We ran rev-vdW-DF2 on dissociation of adsorbed CH₃N(CH)CH₃ into adsorbed N(CH₃)₂ and CH on the (101) surface of θ-CuAl₂, Al/Cu-terminated and found that its d(C–N) at the transition state for the bond being cleaved is 2.20 Å, its absolute value of the transition-state imaginary frequency, frozen slab is 208 cm-1, its net atomic Bader charges summed over the adsorbate in the transition state is -1.65 e and its zero-point energy contribution to the forward activation barrier is -0.11 eV.